Ga3AlSbP3 in #160 / PET-OMAD-S (machine-learned potential) / heat of formation -0.31 eV atom⁻¹
Sn3Ge5 in #215 / GGA-PBE (remark: doubtful: it includes the strain energy of another functional's geometry) / heat of formation 0.05 eV atom⁻¹
Ni3Mo3C in #227 / GGA-PBE / heat of formation -0.07 eV atom⁻¹
TiHfSr2O6 in #87 / GGA-PBE (remark: doubtful: it includes the strain energy of another functional's geometry) / heat of formation -3.20 eV atom⁻¹